Relaxed structures from a DFT study of O3 adsorbed on fluorinated hexagonal La2O3(0001), with 15.0 F per nm²

They can include metastable forms and reference structures, such as a clean host or a free molecule. Learned potentials proposed many of the starting structures, and made any amorphous part.

A slab (F18La36O48), relaxed in r2SCAN+rVV10 with the first 45 atoms held:
102
Lattice="11.7859 0 0 -5.893 10.2069 0 0 0 28" pbc="T T F"
O 1.963 1.134 5
O 5.891 1.134 5
O 9.82 1.134 5
O -0.001 4.536 5
O 3.927 4.536 5
O 7.856 4.536 5
O -1.966 7.938 5
O 1.963 7.938 5
O 5.891 7.938 5
La -0.001 2.267 5.603
La 3.928 2.267 5.603
La 7.856 2.267 5.603
La -1.965 5.67 5.603
La 1.963 5.67 5.603
La 5.892 5.67 5.603
La -3.93 9.072 5.603
La -0.001 9.072 5.603
La 3.928 9.072 5.603
O 3.926 0 7.106
O 7.855 0 7.106
O 11.784 0 7.106
O 1.962 3.402 7.106
O 5.891 3.402 7.106
O 9.82 3.402 7.106
O -0.002 6.805 7.106
O 3.926 6.805 7.106
O 7.855 6.805 7.106
La 1.96 1.131 8.585
La 5.888 1.131 8.585
La 9.817 1.131 8.585
La -0.005 4.533 8.585
La 3.924 4.533 8.585
La 7.853 4.533 8.585
La -1.969 7.936 8.585
La 1.96 7.936 8.585
La 5.888 7.936 8.585
O -0.004 2.265 9.241
O 3.924 2.265 9.241
O 7.853 2.265 9.241
O -1.968 5.668 9.241
O 1.96 5.668 9.241
O 5.889 5.668 9.241
O -3.933 9.07 9.241
O -0.004 9.07 9.241
O 3.924 9.07 9.241
O 2.005 1.116 10.947
O -2.011 7.893 10.969
O 5.866 7.991 10.962
O 9.724 1.048 11.099
O 5.885 1.261 11.081
O 7.931 4.474 11.139
O -0.019 4.545 11.15
O 3.965 4.531 11.16
O 1.977 7.926 11.166
La 7.868 2.225 11.719
La 3.827 2.26 11.674
La -1.918 5.735 11.722
La 5.968 5.789 11.707
La 3.944 8.991 11.706
La -3.917 9.086 11.708
La 0.031 2.159 11.772
La 1.962 5.643 11.766
La -0.11 9.115 11.781
O 1.793 2.991 13.171
O 4.455 6.819 13.233
O -0.321 7.206 13.206
O -2.202 9.934 13.336
O -4.113 7.24 13.372
O -5.45 10.146 13.363
O -1.269 2.748 13.644
O 1.135 10.015 13.581
F 6.193 4.451 13.719
F 4.438 2.449 14.063
O 1.956 5.692 14.149
F 7.802 2.473 14.176
F -2.203 5.306 14.177
F 3.778 9.393 14.197
La 2.257 1.158 14.723
La 5.878 8.119 14.677
La -2.084 7.767 14.781
La 0.195 4.258 14.87
La 4.008 4.916 14.93
La 1.628 7.94 14.853
La 9.782 1.379 15.332
La 6.065 1.078 15.395
La 7.784 4.504 15.67
F -3.939 9.131 15.689
F 0.251 1.88 15.881
F 2.328 3.539 15.91
F 5.988 6.05 15.907
F -0.11 6.415 15.878
F 3.592 7.092 15.943
F -0.329 9.004 15.859
F 5.64 3.46 16.169
F 2.137 9.986 16.18
F 3.957 0.925 16.317
F -1.775 3.67 16.258
F -3.158 6.471 16.46
F 7.878 2.289 16.652
O 5.077 9.574 16.752
O 5.178 10.095 17.949
O 10.491 1.007 18.083

A slab (F18La36O48), relaxed in r2SCAN+rVV10 with the first 45 atoms held:
102
Lattice="11.7859 0 0 -5.893 10.2069 0 0 0 28" pbc="T T F"
O 1.963 1.134 5
O 5.891 1.134 5
O 9.82 1.134 5
O -0.001 4.536 5
O 3.927 4.536 5
O 7.856 4.536 5
O -1.966 7.938 5
O 1.963 7.938 5
O 5.891 7.938 5
La -0.001 2.267 5.603
La 3.928 2.267 5.603
La 7.856 2.267 5.603
La -1.965 5.67 5.603
La 1.963 5.67 5.603
La 5.892 5.67 5.603
La -3.93 9.072 5.603
La -0.001 9.072 5.603
La 3.928 9.072 5.603
O 3.926 0 7.106
O 7.855 0 7.106
O 11.784 0 7.106
O 1.962 3.402 7.106
O 5.891 3.402 7.106
O 9.82 3.402 7.106
O -0.002 6.805 7.106
O 3.926 6.805 7.106
O 7.855 6.805 7.106
La 1.96 1.131 8.585
La 5.888 1.131 8.585
La 9.817 1.131 8.585
La -0.005 4.533 8.585
La 3.924 4.533 8.585
La 7.853 4.533 8.585
La -1.969 7.936 8.585
La 1.96 7.936 8.585
La 5.888 7.936 8.585
O -0.004 2.265 9.241
O 3.924 2.265 9.241
O 7.853 2.265 9.241
O -1.968 5.668 9.241
O 1.96 5.668 9.241
O 5.889 5.668 9.241
O -3.933 9.07 9.241
O -0.004 9.07 9.241
O 3.924 9.07 9.241
O 2.003 1.106 10.957
O -2.033 7.899 10.973
O 5.876 7.995 10.972
O 9.704 1.042 11.11
O 5.892 1.28 11.11
O 3.963 4.525 11.144
O 7.945 4.47 11.143
O -0.013 4.564 11.119
O 1.983 7.911 11.134
La 0.021 2.177 11.749
La 7.877 2.244 11.748
La 3.819 2.259 11.669
La -1.914 5.741 11.716
La 5.975 5.785 11.714
La 3.943 8.983 11.69
La -3.93 9.087 11.733
La -0.103 9.099 11.747
La 1.967 5.638 11.753
O 1.745 3.022 13.173
O -0.298 7.212 13.212
O 4.473 6.725 13.259
O 0.314 0 13.395
O -4.072 7.218 13.372
O -2.148 10.007 13.368
O -1.308 2.834 13.544
O 1.145 9.965 13.522
F 6.217 4.311 13.639
F 4.322 2.529 14.069
F 3.667 9.22 14.139
F -2.124 5.333 14.204
O 1.94 5.712 14.151
F 7.847 2.376 14.358
La 2.18 1.186 14.755
La 0.165 4.296 14.836
La -2.082 7.793 14.768
La 5.836 8.127 14.778
La 3.991 4.915 14.903
La 1.614 7.927 14.861
La 9.959 1.21 15.136
La 5.925 1.007 15.15
La 7.805 4.545 15.561
F -3.909 9.134 15.628
F 0.248 2.089 15.86
F 2.333 3.582 15.914
F 5.948 5.98 15.89
F -0.129 6.409 15.909
F -0.297 8.993 15.885
F 3.572 7.08 15.956
F 7.97 0.184 16.131
F 5.84 3.297 16.137
F 9.765 3.419 16.247
F 3.905 0.918 16.29
F 5.195 9.768 16.312
F -3.197 6.512 16.41
O 7.69 2.32 17.865
O 7.488 4.439 18.265
O 7.47 3.239 18.705

A slab (F18La36O48), relaxed in r2SCAN+rVV10 with the first 45 atoms held:
102
Lattice="11.7859 0 0 -5.893 10.2069 0 0 0 28" pbc="T T F"
O 1.963 1.134 5
O 5.891 1.134 5
O 9.82 1.134 5
O -0.001 4.536 5
O 3.927 4.536 5
O 7.856 4.536 5
O -1.966 7.938 5
O 1.963 7.938 5
O 5.891 7.938 5
La -0.001 2.267 5.603
La 3.928 2.267 5.603
La 7.856 2.267 5.603
La -1.965 5.67 5.603
La 1.963 5.67 5.603
La 5.892 5.67 5.603
La -3.93 9.072 5.603
La -0.001 9.072 5.603
La 3.928 9.072 5.603
O 3.926 0 7.106
O 7.855 0 7.106
O 11.784 0 7.106
O 1.962 3.402 7.106
O 5.891 3.402 7.106
O 9.82 3.402 7.106
O -0.002 6.805 7.106
O 3.926 6.805 7.106
O 7.855 6.805 7.106
La 1.96 1.131 8.585
La 5.888 1.131 8.585
La 9.817 1.131 8.585
La -0.005 4.533 8.585
La 3.924 4.533 8.585
La 7.853 4.533 8.585
La -1.969 7.936 8.585
La 1.96 7.936 8.585
La 5.888 7.936 8.585
O -0.004 2.265 9.241
O 3.924 2.265 9.241
O 7.853 2.265 9.241
O -1.968 5.668 9.241
O 1.96 5.668 9.241
O 5.889 5.668 9.241
O -3.933 9.07 9.241
O -0.004 9.07 9.241
O 3.924 9.07 9.241
O 2.003 1.117 10.95
O -2.006 7.903 10.969
O 5.863 7.989 10.957
O 9.72 1.046 11.096
O 5.896 1.256 11.113
O -0.021 4.548 11.136
O 7.933 4.488 11.127
O 3.97 4.518 11.152
O 1.965 7.928 11.184
La 3.826 2.249 11.679
La 7.881 2.258 11.707
La 1.974 5.631 11.734
La -1.92 5.75 11.713
La 5.971 5.802 11.727
La 3.954 8.983 11.713
La -3.934 9.081 11.732
La 0.023 2.155 11.751
La -0.124 9.112 11.792
O 1.774 3.003 13.152
O 4.422 6.792 13.223
O -0.327 7.188 13.229
O -2.219 9.96 13.344
O -4.094 7.238 13.355
O -5.552 10.162 13.357
O -1.292 2.757 13.606
F 6.179 4.389 13.69
O 1.075 9.941 13.708
F 7.772 2.417 14.14
F 4.372 2.453 14.087
O 1.941 5.645 14.119
F -2.213 5.281 14.167
F 3.615 9.313 14.186
La 2.187 1.135 14.744
La 0.146 4.259 14.847
La -2.147 7.735 14.787
La 1.552 7.827 14.798
La 5.782 8.156 14.776
La 4.019 4.887 14.926
La 9.883 1.302 15.248
La 5.961 1.04 15.341
La 7.788 4.418 15.647
F -3.943 9.094 15.665
F 0.251 2.039 15.854
F 2.337 3.544 15.886
F 6.002 6.006 15.863
F -0.129 6.368 15.907
F 3.561 7.024 15.93
F -0.348 8.941 15.887
F 5.672 3.411 16.18
F -1.824 3.614 16.25
F 3.879 0.886 16.317
F 5.148 9.807 16.32
F -3.166 6.387 16.453
F 7.922 2.055 16.562
O 2.156 9.649 16.622
O 1.67 9.721 17.849
O 6.519 0.214 17.971

A slab (F18La36O48), relaxed in r2SCAN+rVV10 with the first 45 atoms held:
102
Lattice="11.7859 0 0 -5.893 10.2069 0 0 0 28" pbc="T T F"
O 1.963 1.134 5
O 5.891 1.134 5
O 9.82 1.134 5
O -0.001 4.536 5
O 3.927 4.536 5
O 7.856 4.536 5
O -1.966 7.938 5
O 1.963 7.938 5
O 5.891 7.938 5
La -0.001 2.267 5.603
La 3.928 2.267 5.603
La 7.856 2.267 5.603
La -1.965 5.67 5.603
La 1.963 5.67 5.603
La 5.892 5.67 5.603
La -3.93 9.072 5.603
La -0.001 9.072 5.603
La 3.928 9.072 5.603
O 3.926 0 7.106
O 7.855 0 7.106
O 11.784 0 7.106
O 1.962 3.402 7.106
O 5.891 3.402 7.106
O 9.82 3.402 7.106
O -0.002 6.805 7.106
O 3.926 6.805 7.106
O 7.855 6.805 7.106
La 1.96 1.131 8.585
La 5.888 1.131 8.585
La 9.817 1.131 8.585
La -0.005 4.533 8.585
La 3.924 4.533 8.585
La 7.853 4.533 8.585
La -1.969 7.936 8.585
La 1.96 7.936 8.585
La 5.888 7.936 8.585
O -0.004 2.265 9.241
O 3.924 2.265 9.241
O 7.853 2.265 9.241
O -1.968 5.668 9.241
O 1.96 5.668 9.241
O 5.889 5.668 9.241
O -3.933 9.07 9.241
O -0.004 9.07 9.241
O 3.924 9.07 9.241
O 2.004 1.104 10.959
O -2.036 7.899 10.976
O 5.873 7.993 10.973
O 9.708 1.04 11.115
O 5.889 1.277 11.115
O 3.963 4.522 11.144
O 7.945 4.478 11.146
O -0.01 4.57 11.115
O 1.983 7.909 11.132
La 0.024 2.181 11.745
La 7.877 2.247 11.734
La 3.818 2.257 11.675
La 1.969 5.638 11.746
La -1.911 5.742 11.72
La 5.973 5.785 11.714
La 3.943 8.983 11.696
La -3.936 9.087 11.732
La -0.101 9.097 11.747
O 1.754 3.022 13.174
O -0.307 7.22 13.222
O 4.47 6.714 13.264
O 0.284 0.002 13.392
O -4.078 7.215 13.375
O -2.152 10.009 13.367
O -1.299 2.874 13.535
O 1.162 9.941 13.534
F 6.191 4.319 13.654
F 4.327 2.54 14.09
F -2.112 5.353 14.231
O 1.93 5.71 14.151
F 3.661 9.18 14.153
F 7.844 2.381 14.285
La 2.172 1.199 14.76
La 0.16 4.299 14.829
La -2.081 7.821 14.762
La 5.839 8.109 14.796
La 3.969 4.917 14.894
La 1.601 7.914 14.86
La 5.935 1.008 15.143
La 9.955 1.193 15.086
La 7.807 4.556 15.531
F -3.92 9.158 15.619
F 0.225 2.098 15.851
F 2.322 3.578 15.922
F 5.913 5.943 15.904
F -0.153 6.402 15.927
F -0.285 8.995 15.902
F 3.557 7.07 15.966
F 7.975 0.293 16.171
F 6.005 3.208 16.206
F 3.903 0.912 16.279
F 9.648 3.307 16.265
F 5.19 9.767 16.303
F -3.301 6.592 16.376
O 7.684 4.599 18.272
O -2.045 5.265 18.343
O 8.672 5.064 18.944

A slab (F18La36O48), relaxed in r2SCAN+rVV10 with the first 45 atoms held:
102
Lattice="11.7859 0 0 -5.893 10.2069 0 0 0 28" pbc="T T F"
O 1.963 1.134 5
O 5.891 1.134 5
O 9.82 1.134 5
O -0.001 4.536 5
O 3.927 4.536 5
O 7.856 4.536 5
O -1.966 7.938 5
O 1.963 7.938 5
O 5.891 7.938 5
La -0.001 2.267 5.603
La 3.928 2.267 5.603
La 7.856 2.267 5.603
La -1.965 5.67 5.603
La 1.963 5.67 5.603
La 5.892 5.67 5.603
La -3.93 9.072 5.603
La -0.001 9.072 5.603
La 3.928 9.072 5.603
O 3.926 0 7.106
O 7.855 0 7.106
O 11.784 0 7.106
O 1.962 3.402 7.106
O 5.891 3.402 7.106
O 9.82 3.402 7.106
O -0.002 6.805 7.106
O 3.926 6.805 7.106
O 7.855 6.805 7.106
La 1.96 1.131 8.585
La 5.888 1.131 8.585
La 9.817 1.131 8.585
La -0.005 4.533 8.585
La 3.924 4.533 8.585
La 7.853 4.533 8.585
La -1.969 7.936 8.585
La 1.96 7.936 8.585
La 5.888 7.936 8.585
O -0.004 2.265 9.241
O 3.924 2.265 9.241
O 7.853 2.265 9.241
O -1.968 5.668 9.241
O 1.96 5.668 9.241
O 5.889 5.668 9.241
O -3.933 9.07 9.241
O -0.004 9.07 9.241
O 3.924 9.07 9.241
O 1.999 1.116 10.947
O -2.007 7.899 10.972
O 5.867 7.993 10.959
O 9.721 1.05 11.093
O 5.891 1.257 11.081
O -0.022 4.543 11.147
O 7.933 4.472 11.139
O 3.968 4.529 11.162
O 1.975 7.926 11.156
La 7.873 2.224 11.731
La 3.828 2.255 11.676
La -1.921 5.727 11.719
La 5.969 5.795 11.714
La 3.943 8.992 11.707
La -3.921 9.084 11.711
La 0.028 2.159 11.776
La 1.963 5.639 11.761
La -0.109 9.108 11.763
O 1.802 2.993 13.161
O 4.444 6.822 13.23
O -0.318 7.203 13.186
O -2.196 9.949 13.318
O -5.452 10.156 13.348
O -4.103 7.242 13.363
O 1.138 10.005 13.539
O -1.269 2.736 13.648
F 6.205 4.425 13.703
F 4.438 2.444 14.065
O 1.94 5.694 14.141
F 7.809 2.431 14.199
F -2.198 5.292 14.168
F 3.751 9.419 14.175
La 2.258 1.165 14.731
La 5.859 8.141 14.712
La -2.096 7.759 14.768
La 0.19 4.258 14.873
La 4.009 4.917 14.911
La 1.627 7.925 14.857
La 6.049 1.101 15.425
La 9.799 1.36 15.434
La 7.785 4.496 15.667
F -3.91 9.131 15.661
F -0.344 9.016 15.82
F 0.281 1.952 15.853
F 2.347 3.552 15.898
F 5.988 6.045 15.881
F -0.117 6.429 15.867
F 3.575 7.069 15.934
F 2.088 10.001 16.143
F 5.632 3.463 16.165
F 3.951 0.943 16.336
F -1.785 3.682 16.265
F -3.161 6.466 16.447
O 5.099 9.603 16.597
F 7.86 2.298 16.684
O 5.345 10.128 17.844
O 10.577 1.002 18.048

A slab (F18La36O48), relaxed in r2SCAN+rVV10 with the first 45 atoms held:
102
Lattice="11.7859 0 0 -5.893 10.2069 0 0 0 28" pbc="T T F"
O 1.963 1.134 5
O 5.891 1.134 5
O 9.82 1.134 5
O -0.001 4.536 5
O 3.927 4.536 5
O 7.856 4.536 5
O -1.966 7.938 5
O 1.963 7.938 5
O 5.891 7.938 5
La -0.001 2.267 5.603
La 3.928 2.267 5.603
La 7.856 2.267 5.603
La -1.965 5.67 5.603
La 1.963 5.67 5.603
La 5.892 5.67 5.603
La -3.93 9.072 5.603
La -0.001 9.072 5.603
La 3.928 9.072 5.603
O 3.926 0 7.106
O 7.855 0 7.106
O 11.784 0 7.106
O 1.962 3.402 7.106
O 5.891 3.402 7.106
O 9.82 3.402 7.106
O -0.002 6.805 7.106
O 3.926 6.805 7.106
O 7.855 6.805 7.106
La 1.96 1.131 8.585
La 5.888 1.131 8.585
La 9.817 1.131 8.585
La -0.005 4.533 8.585
La 3.924 4.533 8.585
La 7.853 4.533 8.585
La -1.969 7.936 8.585
La 1.96 7.936 8.585
La 5.888 7.936 8.585
O -0.004 2.265 9.241
O 3.924 2.265 9.241
O 7.853 2.265 9.241
O -1.968 5.668 9.241
O 1.96 5.668 9.241
O 5.889 5.668 9.241
O -3.933 9.07 9.241
O -0.004 9.07 9.241
O 3.924 9.07 9.241
O 2.007 1.169 11.014
O -2.011 7.892 10.965
O 5.859 7.994 10.961
O 9.74 1.063 11.098
O 5.904 1.25 11.105
O -0.03 4.518 11.111
O 3.967 4.513 11.129
O 7.934 4.467 11.13
O 1.964 7.931 11.148
La 7.875 2.248 11.728
La 3.879 2.267 11.665
La 1.958 5.638 11.71
La -1.92 5.742 11.705
La 5.973 5.8 11.726
La 3.938 8.974 11.698
La -3.929 9.079 11.739
La -0.012 2.163 11.76
La -0.126 9.093 11.795
O 1.817 3.183 13.137
O 4.372 6.772 13.195
O -0.282 7.129 13.185
O -4.109 7.183 13.314
O -2.23 9.866 13.37
O -5.445 10.147 13.396
F 6.162 4.284 13.631
O -1.213 2.688 13.678
O 1.086 9.882 13.676
F 4.35 2.351 14.091
O 1.942 5.438 14.083
F 3.691 9.335 14.133
F 7.825 2.341 14.173
F -2.198 5.218 14.162
La 5.79 8.113 14.749
La 2.219 1.032 14.795
La -2.127 7.68 14.762
La 1.586 7.819 14.777
La 0.109 4.189 14.949
La 4.041 4.791 14.922
La 6.031 0.963 15.431
La 9.875 1.228 15.398
La 7.797 4.371 15.647
F -3.924 9.016 15.678
F 6.013 5.957 15.809
F -0.364 8.868 15.824
F 0.282 1.957 15.932
F 2.372 3.427 15.878
F -0.082 6.34 15.885
F 3.548 6.931 15.889
F 5.656 3.37 16.159
F 3.903 0.79 16.341
F -1.805 3.593 16.323
O 2.168 9.748 16.291
F 5.197 9.709 16.345
F -3.145 6.338 16.434
F 7.918 2.159 16.632
O 1.853 9.734 17.709
O 6.643 0.124 17.948
